First-principles data

crystal; symmetry; method; r2SCAN band gap with spin-orbit coupling [eV]
InNbO₈Te₂; Pca2₁; r2SCAN with spin–orbit coupling; 3.01
AlSbO3; R-3; r2SCAN with spin–orbit coupling; 3.16
K₂O₆Pt₂Zn; C2/m; r2SCAN with spin–orbit coupling; 2.30
Al₂GaTe₃; C2/m; r2SCAN with spin–orbit coupling; 1.54
SiC₂N₆H₁₂F₆; C2/m; r2SCAN with spin–orbit coupling; 5.75
BeNa₂Se₄Si; I4̄; r2SCAN with spin–orbit coupling; 3.30
ZrGe2F8; C2/m; r2SCAN with spin–orbit coupling; 4.71
Li₂Na₂O₆Os; P3̄1m; r2SCAN with spin–orbit coupling; 1.50
C₈H₆Cl₂LiN₂O₅; P1̄; r2SCAN with spin–orbit coupling; 0.90
AuBrCl₃Ga; P1; r2SCAN with spin–orbit coupling; 2.72
N₂SeTh₂; P6₃/mmc; r2SCAN with spin–orbit coupling; 1.54
KNaMg2P2; P4mm; r2SCAN with spin–orbit coupling; 2.00
O₆PbSnW; P3̄1c; r2SCAN with spin–orbit coupling; 1.69
GaO₈Sr₄Ta; Cmmm; r2SCAN with spin–orbit coupling; 4.10
BaGeO₅Ti; C2/c; r2SCAN with spin–orbit coupling; 3.10
CsKSiTeS2; C2/m; r2SCAN with spin–orbit coupling; 2.30
C₄H₆O₇Sr; P2₁; r2SCAN with spin–orbit coupling; 5.23
Br₈CaGe₃; R3̄m; r2SCAN with spin–orbit coupling; 2.62
C14H12N2O4Pb; P-1; r2SCAN with spin–orbit coupling; 2.73
Li₂Na₄O₅Sn; I4mm; r2SCAN with spin–orbit coupling; 2.97
KH₇C₃O₃; C2/m; r2SCAN with spin–orbit coupling; 4.48
FeGeHfRu; F4̄3m; r2SCAN with spin–orbit coupling; 0.29
Ac₂N₄W; C2/m; r2SCAN with spin–orbit coupling; 2.09
KBeInF6; P21/m; r2SCAN with spin–orbit coupling; 5.98